First-principles data

formula; case; method; remark; ΔE‡ from the separately adsorbed reactants [eV]
reaction of adsorbed RhH(CO)₄ with adsorbed O to give adsorbed RhH(CO)₃ and adsorbed CO₂ on Rh(111) pre-covered with 10.2 O atoms per nm²; 1.57 nm² cell; rev-vdW-DF2; "this method missed its lab check on clean surfaces' barriers; it may split as it lands; the barrier may be too high, as the path starts above the reactants' lowest state"; 1.63
reaction Ir(C2H4)2(Cp)* + O* → Ir(cyclo[CCHCHCHCH])(C2H4)2* + OH* on Ir(111) precovered with 7.4 O per nm²; 1.61 nm² cell; r²SCAN+rVV10//rev-vdW-DF2; the same calculation in rev-vdW-DF2 missed its lab check on clean surfaces' barriers; 0.95
reaction Mo(CH2CHCH2)Cp(CO)2* + O* → Mo(CH2CHCH2)(CO)2* + cyclo[CH(O)CHCHCHCH]* on Mo(110) precovered with 9.1 O per nm²; 1.75 nm² cell; optB88-vdW//rev-vdW-DF2; "the same calculation in rev-vdW-DF2 missed its lab check on clean surfaces' barriers; the layer rearranges into a higher form than its reference, and a lower one may exist; the barrier may be too low, as DFT didn't follow the whole path; only an estimate, as no saddle converged"; 3.34